Calculated properties

Formula; Case; Method; Remark; Mean size of the quadrupole coupling C_Q of ¹⁷O (over all) [MHz]; Mean size of the quadrupole coupling C_Q of ¹⁷O (over the 77 bonded to 3 metals) [MHz]; Mean size of the quadrupole coupling C_Q of ¹⁷O (over the 25 bonded to 4 metals) [MHz]
amorphous In-Ga-Zn-O (In:Ga:Zn = 1:4:1); 102 O atoms, defect-free, melt-quenched sample 8; HSE06 on r2SCAN geometries; "such values missed their lab check; a learned potential made the glass"; 4.68; 5.25; 2.90